Computed values

Compound	System	Method	Remark	ε(0/-1) above the valence band of orthorhombic-phase HfO$_{2}$ [eV]
interstitial-type H defect near the interface of an orthorhombic HfO$_{2}$(100) layer on non-crystalline Al$_{2}$O$_{3}$	on the a-Al$_{2}$O$_{3}$ side, 0.2 Å from interface 1, bonds: 1 O at charge +1, 2 Al at charge -1	r2SCAN	one site in one model; a metastable level in HSE06; the H stays a proton, with its electrons on the stack's own atoms; its depth differs with its charge; the same calculation in HSE06 missed its lab check	1.75